We ran r²SCAN on Bi12WMo3Te2O36 (P1) and found that its volume per atom is 14 Å3/atom. When FeSbO3 (Pnma) is calculated with r2SCAN+U, the heat of formation is -1.4 eV/atom. When Ge2SiAs (R-3m) is calculated with r2SCAN+rVV10, the heat of formation is 0.0 eV/atom. When a (111)-oriented surface of MnRh2O4 (Fd-3m) is calculated with r²SCAN, the E_vac − EF is 4.2 eV. We ran PBEsol on CaIr4B4 (P4_2/n) and found that its modulus of rigidity (G) is 76 GPa and its modulus of elasticity in tension is 206 GPa. We ran r2SCAN's bands fitted to HSE06's (with spin-orbit coupling) on cubic NiAs2 (temperature: 600, bands: hse06, doping: 21) and found that its band gap Eg used in the calculation (HSE06 including spin–orbit interaction, overlap counted as negative) is -0.51 eV. We ran r2SCAN+rVV10 on SrPb4Te5 (I4/mmm) and found that its total magnetic moment per atom is 0.0 μB per atom. We ran rev-vdW-DF2 on ZrMoTe2S2 (P-3m1) and found that its total magnetic moment per atom is 0.0 μB per atom. We ran r²SCAN on Sr6Tl2Ga9Al6Ge31 (R3) and found that its heat of formation is -0.2 eV/atom. When MgGeTeO6 (P4_2nm) is calculated with r²SCAN, the heat of formation is -1.8 eV/atom. When SrPbHg6Ti8O24 (R-3) is calculated with r²SCAN, the volume per atom is 12 Å3/atom. When Zn2W3O8 (P6_3mc) (temperature: 300, grain: 50) is calculated with Boltzmann equation in r2SCAN+U, the average lattice thermal conductivity at 300 K from the Boltzmann transport equation with r2SCAN+U is 11.74 W/(m·K), the lattice thermal conductivity along the least conductive direction at 300 K (BTE, r2SCAN+U) is 6.86 W/(m·K), the r2SCAN+U Boltzmann-transport phonon thermal conductivity anisotropy factor (highest/lowest direction) at T = 300 K is 2.07, the mean phonon Γ/ω at 300 K (r2SCAN+U BTE) is 1.09 %, the proportion of κ_lat due to intermode phonon tunnelling at 300 K (Boltzmann transport, r²SCAN+U) is 1.98 % and the average lattice thermal conductivity at 300 K for a grain size of 50 nm (r2SCAN+U) is 4.6 W/(m·K). We ran r²SCAN on LiAgIn2Se4 (I-4) and found that its bulk modulus is 41 GPa. When SrCrO2 (P4/mmm) is calculated with HSE06 with spin-orbit coupling where it matters, at 300 K (remark: without spin-orbit coupling), the valence-band DOS effective mass md* from HSE06 is 6.83 mₑ. When ZnSn2Cl6 (P-1) is calculated with r²SCAN, the modulus of rigidity (G) is 6 GPa and the modulus of elasticity in tension is 17 GPa. We ran r2SCAN+rVV10 on K2AlOHF5 (P2) and found that its heat of formation is -2.9 eV/atom.